Calculated properties

Within G0W0@r2SCAN + r2SCAN relaxation energies, Sb on Cu's site in Cu2O [Pn-3m] (remark: spin-orbit coupling matters here, and is left out; not converged with the cell's size; not checked against measurements) is found to have a trap level E_t − E_v (+/2+) of -0.01 eV.

Within DD-RSH-CAM, the F_O defect in tetragonal lead titanate (on the 1b site with 1 Ti neighbours at a mean 1.76 Å) (remark: this method missed its lab check) is found to have a trap level E_t − E_v (0/+) of 2.33 eV and a trap depth E_c − E_t (0/+) of 1.55 eV.

The Mg_B defect in zinc blende boron phosphide was studied in hybrid DFT (HSE06) (remark: not checked against measurements), where its trap level E_t − E_v (−/0) equals 0.57 eV and its trap depth E_c − E_t (−/0) equals 1.39 eV.

The Cl_Si defect in silicon-I was studied in DD-RSH-CAM, where its trap level E_t − E_v (0/+) equals 0.81 eV and its trap depth E_c − E_t (0/+) equals 0.28 eV.

the Ge-adatom defect on free-standing monolayer GeSe in the puckered phase was studied in rev-vdW-DF2 (remark: an unsure charge correction; its spin or shape changed in this method; such values missed their lab check), where its trap level E_t − E_v (2−/−) equals 1.45 eV, its trap depth E_c − E_t (2−/−) equals -0.26 eV and its ε(-1/-2) − E_vac equals -3.26 eV.

Within hybrid DFT (HSE06), the v_Si defect in hafnon (hafnium silicate) (net spin 1 μB at charge -3 and 0 μB at charge -4, in a metastable form at charge -3) (remark: one charge is never the lowest (negative U); an unsure charge correction) is found to have a trap level E_t − E_v (4−/3−) of 2.48 eV and a trap depth E_c − E_t (4−/3−) of 4.76 eV.

The Ag_Si defect in 4H-silicon carbide (in its lowest form at each charge) was studied in hybrid DFT (HSE06) (remark: the spin is unsure; not checked against measurements), where its trap level E_t − E_v (−/0) equals 1.48 eV, its shift per unit pressure of the (0/-1) defect level measured from the valence band edge, E_T − E_V equals 3 meV/GPa and its pressure coefficient of E_C − ε(0/-1) equals 0 meV/GPa.

Within r2SCAN+rVV10 with spin–orbit coupling, O_S point defect in unsupported puckered 2D GeS (remark: an unsure charge correction; such values missed their lab check) is found to have a trap level E_t − E_v (2−/−) of 2.31 eV, a trap depth E_c − E_t (2−/−) of -0.35 eV and an ε(-1/-2) − E_vac of -3.03 eV.

Within DD-r2SCAN, the Bi_In defect in c-indium oxide (on the In site with 6 O neighbours at a mean 2.19 Å, net spin 0 μB at charge +2 and 1 μB at charge +1, in a metastable form at charge +2) is found to have a trap level E_t − E_v (+/2+) of 2.16 eV and a trap depth E_c − E_t (+/2+) of 1.36 eV.

The Cᵢ defect in InAl₇N₈ (indium aluminum nitride) [Cm] (an ordered alloy) was studied in DD-RSH-CAM (remark: a lower state may be missing; this method missed its lab check), where its trap level E_t − E_v (2+/4+) equals 1.04 eV, its trap depth E_c − E_t (2+/4+) equals 4.18 eV, its trap level E_t − E_v (+/2+) equals 2.56 eV, its trap depth E_c − E_t (+/2+) equals 2.67 eV, its trap level E_t − E_v (0/+) equals 3.29 eV and its trap depth E_c − E_t (0/+) equals 1.93 eV.

The La_Ti defect in tausonite (strontium titanate) was studied in DD-RSH-CAM (remark: less sure for a partly filled d or f shell; this method missed its lab check), where its trap level E_t − E_v (−/+) equals 1.45 eV and its trap depth E_c − E_t (−/+) equals 2.82 eV.

The As_Zr defect in HZO [Cmmm] was studied in hybrid DFT (HSE06) (remark: the host's gap may be too narrow; this method missed its lab check), where its trap level E_t − E_v (−/+) equals 2.79 eV and its trap depth E_c − E_t (−/+) equals 2.53 eV.

Na on Ga's site in zinc-blende GaAs [F-43m] was studied in DD-RSH-CAM (remark: spin-orbit coupling matters here, and is left out; may be too deep), where its trap level E_t − E_v (−/0) equals 0.40 eV, its trap depth E_c − E_t (−/0) equals 1.18 eV, its trap level E_t − E_v (2−/−) equals 0.77 eV and its trap depth E_c − E_t (2−/−) equals 0.80 eV.

Within DFT (r2SCAN), the Feᵢ defect in alpha-quartz silica [P3₂21] (net spin 4 μB at charge +2 and 3 μB at charge +1) (remark: this method missed its lab check) is found to have a trap level E_t − E_v (+/2+) of 2.60 eV and a trap depth E_c − E_t (+/2+) of 4.00 eV.

The Ru_Hf defect in monoclinic hafnium oxide [P2₁/c] was studied in DD-RSH-CAM (remark: less sure for a partly filled d or f shell), where its trap level E_t − E_v (4−/2−) equals 6.16 eV and its trap depth E_c − E_t (4−/2−) equals 0.62 eV.

The Ge_Al–Si_Al pair in wurtzite aluminum nitride (in its lowest form at each charge) was studied in DFT (r2SCAN) (remark: its two charges lie on unlike sites or axes; not checked against measurements), where its trap level E_t − E_v (2−/0) equals 4.78 eV, its shift per unit pressure of the (0/-2) defect level measured from the valence band edge, E_T − E_V equals 20 meV/GPa and its pressure coefficient of E_C − ε(0/-2) equals 22 meV/GPa.